First-principles data

r2SCAN predicts that Ca2VGe2O8 (P4bm) has a magnetic moment of 0.1 μB per atom.
PET-OMat-S (machine-learned potential) predicts that GeMo3C3Sn (P3m1) (5 GPa) has a volume of 15 Å³ per atom.